Computed values

We ran ωB97M-V/SMD//B3LYP-D4 on the reaction of the HF2⁻ anion with In(OH)F(H2O)–OIn(OH)2(H2O) (model compound for In2O3) that cleaves the In–O linkage in water (3 additional explicit water molecules, 1 M etchant, pathway in which the metal first binds the incoming group) (remark: this method missed its lab check; includes the metal's uptake of water; the metal may hold too few waters; forms with a further bridge, which can be much lower, were left out) and found that its electronic energy of transition state 1 (indium–fluorine bond formation) referenced to the infinitely separated reactants is -125.2 kJ/mol, its electronic energy ΔE of intermediate 1 (bond unbroken, new ligand other than H₂O on the metal centre) with respect to the free reactants is -176.7 kJ/mol, its electronic energy of TS2 (In–F bond formation) relative to separated reactants is -128.8 kJ/mol, its electronic energy of IM2 (uncleaved, with a new non-water group attached to the metal) relative to the sum of the isolated reactant energies is -172.9 kJ/mol and its ΔE_el of the In–O bond-breaking transition state TS3 vs. separated reactants is -116.8 kJ/mol.
We ran HSE06 on r²SCAN geometries on a Ga atom (bonded to 4 O; 3.74 Å from the defect) at interstitial H (charge +1; as a hydroxyl; nearest metals Zn at 2.4 Å, Zn at 2.4 Å, Zn at 2.6 Å, Ga at 2.8 Å and Zn at 2.8 Å) in amorphous In-Ga-Zn oxide (In:Ga:Zn = 1:3:6) (remark: such values missed their lab check; a learned potential made the glass; includes a lasting rearrangement of the glass) and found that its C_Q (e²qQ/h) of ⁷¹Ga is -12.2 MHz.